Calculated properties

compound & space group & system & functional & remark & result \\
\hline
rutile TiO2 & P42/mnm & B on Ti's site & HSE & - & d$_{NN}$(B–O) at q = +3 1.41 Å; off-center distance of the B dopant, charge state +3 0.94 Å; d$_{NN}$(B–O) at q = +2 1.45 Å; off-center distance of the B dopant, charge state +2 0.85 Å; d$_{NN}$(B–O) at q = -1 1.38 Å; off-center distance of the B dopant, charge state -1 1.15 Å \\
wurtzite OZn & - & B at an interstitial site & r²SCAN & - & d$_{NN}$(B–O) at q = +3 1.39 Å \\
HfZrO4 & Cmmm & B on Zr's site & HSE & - & d$_{NN}$(B–O) at q = +3 1.40 Å; off-center distance of the B dopant, charge state +3 1.12 Å; d$_{NN}$(B–O) at q = -1 1.40 Å; off-center distance of the B dopant, charge state -1 1.21 Å \\
alpha-Al2O3 & R-3c & B on O's site & r²SCAN & - & d$_{NN}$(B–O) at q = +5 1.47 Å; off-center distance of the B dopant, charge state +5 2.37 Å; d$_{NN}$(B–O) at q = +3 1.42 Å; off-center distance of the B dopant, charge state +3 1.39 Å; d$_{NN}$(B–O) at q = +2 1.51 Å; off-center distance of the B dopant, charge state +2 1.22 Å \\
sinoite (N$_2$OSi$_2$) & - & B at an interstitial site & HSE & - & d$_{NN}$(B–O) at q = -3 1.46 Å \\
α-quartz GeO2 & P3121 & B on Ge's site & DD-RSH-CAM & - & d$_{NN}$(B–O) at q = +1 1.33 Å; off-center distance of the B dopant, charge state +1 0.48 Å; d$_{NN}$(B–O) at q = 0 1.36 Å; off-center distance of the B dopant, charge state 0 0.66 Å; d$_{NN}$(B–O) at q = -1 1.45 Å; off-center distance of the B dopant, charge state -1 0.07 Å \\
bixbyite O$_3$Y$_2$ & - & B at an interstitial site & DD-RSH-CAM & - & d$_{NN}$(B–O) at q = +3 1.36 Å; d$_{NN}$(B–O) at q = +2 1.35 Å; d$_{NN}$(B–O) at q = +1 1.39 Å; d$_{NN}$(B–O) at q = 0 1.48 Å; d$_{NN}$(B–O) at q = -1 1.56 Å \\
zircon-type HfO$_4$Si & - & B atom occupying an O lattice site & DD-RSH-CAM & - & d$_{NN}$(B–O) at q = +1 1.59 Å; off-center distance of the B dopant, charge state +1 1.28 Å; d$_{NN}$(B–Si) at q = -1 1.84 Å; off-center distance of the B dopant, charge state -1 0.17 Å; d$_{NN}$(B–Si) at q = -2 1.81 Å; off-center distance of the B dopant, charge state -2 0.35 Å \\
monoclinic HfO$_2$ & - & B atom occupying a Hf lattice site & r²SCAN & - & d$_{NN}$(B–O) at q = +3 1.40 Å; off-center distance of the B dopant, charge state +3 1.27 Å; d$_{NN}$(B–O) at q = 0 1.37 Å; off-center distance of the B dopant, charge state 0 1.29 Å \\
ZnInGaO4 & R3m & B on Ga's site & r²SCAN & - & d$_{NN}$(B–O) at q = +2 1.45 Å; off-center distance of the B dopant, charge state +2 0.50 Å; d$_{NN}$(B–O) at q = +1 1.48 Å; off-center distance of the B dopant, charge state +1 0.46 Å; d$_{NN}$(B–O) at q = 0 1.49 Å; off-center distance of the B dopant, charge state 0 0.44 Å \\
Dy2O3 & Ia-3 & B on Dy's site, on the 8a site with 6 O neighbours at a mean 2.28 Å & DD-RSH-CAM & this charge state isn't settled & d$_{NN}$(B–O) at q = +4 1.38 Å; off-center distance of the B dopant, charge state +4 1.14 Å; d$_{NN}$(B–O) at q = +3 1.38 Å; off-center distance of the B dopant, charge state +3 1.20 Å; d$_{NN}$(B–O) at q = +1 1.38 Å; off-center distance of the B dopant, charge state +1 1.21 Å \\
cubic O$_3$SrTi & - & B atom occupying an O lattice site & DD-RSH-CAM & - & d$_{NN}$(B–O) at q = +5 1.35 Å; off-center distance of the B dopant, charge state +5 2.55 Å; d$_{NN}$(B–Ti) at q = -3 1.95 Å; off-center distance of the B dopant, charge state -3 0.12 Å \\